Simulation summary

ordered CdSi0.75Ge0.25N2 [P1, No. 1] | PBE0@PBE | theoretical bandgap: 3.29 eV
SnGeSi [P3m1, No. 156], -1.2% [0001] uniaxial strain | DFT (r2SCAN) | volume per atom: 25.5 A^3/atom